PBEsol predicts that CrBiTe2 in R-3m has a C33 of 157.0 GPa, a C44 of 3.06 GPa, a frequency of the highest optical mode at Γ in the computed cell of 250.6 cm^-1, a largest local magnetic moment (spin contribution) of 2.835 μB and a Voigt-Reuss-Hill Poisson ratio ν_VRH of 0.403.
optPBE-vdW predicts that Sc₅Rh₄Cu in P4/mmm, no. 123 has a volume of 17.0 Å³/atom.
WC gives GaCoF6 in R-3 (on the lattice of CrCoF6) a net magnetization of 0.50 Bohr magnetons per atom.
PBEsol predicts that Ir₃Co₄Rh in P4mm, no. 99 (at 6 GPa) has a DOS near E_F (about ±0.2 eV) of 1.246 states/eV per atom, a spin polarization around the Fermi energy of -12.91 % and a largest local magnetic moment (spin contribution) of 1.627 μB.
PBEsol gives filled skutterudite CaOs4Sb12 in Im-3 a density of 9.286 g/cc, an average nearest-neighbor distance ⟨d_NN⟩ of 2.675 angstrom, an a-axis lattice constant of 9.318 angstrom and an average Os-site bond length (6 nearest neighbors) of 2.624 angstrom.
r²SCAN+rVV10 gives TiWS₃Se in R3m, no. 160 a computed bandgap energy of 0.00 eV.
PET-OMAD-S (machine-learned potential) predicts that SrCaV2O7 in C2 has a min. optical phonon freq. at Γ (imag. as negative) of 80.77 cm^-1.
MACE-MPA-0 (machine-learned potential) gives Cd₅Mg₃S₇Te in Cm, no. 8 a volume of 26.3 Å³/atom.
HSE06+BSE predicts that calcium fluorotitanate (CaTiF₆) in Fm3̄m, no. 225 (under biaxial strain of +1% in the (001) plane) has a binding energy E_bind of the lowest momentum-direct exciton of 3.808 eV, a lowest bright exciton energy of 4.431 eV and an index of refraction n at a wavelength of 589 nm accounting for electron-hole attraction of 1.559.
PET-OMat-S (machine-learned potential) predicts that RbCrVCl₆ in P3̄1m, no. 162 has an E_f of -1.54 eV/atom.
vdW-DF-C09 gives La₂OS₂ in P4/nmm, no. 129 (remark: doubtful: the cell is unstable against strain in DFT) a C11 of 137.5 GPa, a C12 of 53.93 GPa, a C13 of 45.30 GPa, a C33 of 91.94 GPa and a C44 of -8.06 GPa.
PBEsol gives Al₂In₂PAsSb₂ in Amm2, no. 38 an E_f of -0.17 eV/atom.
PBEsol gives Mg₂V₃O₈ in C2/m, no. 12 ((001) in-plane biaxial strain of +3%, no out-of-plane cell relaxation) a computed bandgap energy of 0.00 eV.
PBEsol predicts that Co₂Ni₂Cu₃ in Imm2, no. 44 (at 4 GPa) has an a-axis lattice constant of 2.442 angstrom, a unit-cell parameter b of 3.535 angstrom, a unit-cell parameter c of 17.15 angstrom, a density of 9.553 g/cc, an average nearest-neighbor distance ⟨d_NN⟩ of 2.435 angstrom and a minimum distance from Ni to its nearest neighbors of 2.426 angstrom.
LDA gives UPt in Cmcm, no. 63 (remark: doubtful: a label or description may not fit the structure that was computed) a net magnetization of 0.21 Bohr magnetons per atom. Measurements on it find a saturation moment per atom of 0.1 μB (CrB type, approximate, magnetization).
r2SCAN gives Ba₂AgSbO₆ in I4/m, no. 87 (uniaxial strain ∥ [001]: -1.2%) a computed bandgap energy of 0.92 eV.
PBEsol gives Mn₈Ge in I4/mmm, no. 139 (lattice parameters set to Co₈Ge values) a DOS near E_F (about ±0.2 eV) of 1.209 states/eV per atom.
PBEsol+DMFT gives SrFe₂O₆ in P6₃/mcm, no. 193 (lattice parameters set to SrRu₂O₆ values) a largest lasting magnetic moment of any d shell in the paramagnetic regime of 2.980 μB and a largest instantaneous d-electron local moment of 3.238 μB.
PBEsol+D3 predicts that BPH₅Br in Cmc2₁, no. 36 (remark: doubtful) has a directionally averaged hole effective mass (harmonic mean) of 3.040 m₀.
rev-vdW-DF2 predicts that magnesium metagermanate (MgGeO₃) in P2₁/m, no. 11 (uniaxial strain ∥ [010]: -1.5%) has an effective mass of electrons of 0.37 m₀.
HSE06 predicts that Nb₃TiSi₂Sn₂ in P3m1, no. 156 has an E_f of -0.32 eV/atom.
TASK predicts that Al7P6Sb in Cm (at 2 GPa) has a computed bandgap energy of 1.19 eV.
MACE-MPA-0 (machine-learned potential) gives Ca₃CdO₄ in Pmmm, no. 47 a volume of 14.0 Å³/atom.
PBEsol predicts that rock-salt scandium mononitride (under biaxial strain of +1.5% in the (110) plane) has a DOS near E_F (about ±0.2 eV) of 0.028 states/eV per atom, a strain energy E_s of 7.457 meV/atom and an average in-plane stress (tensile positive) of 7.001 GPa.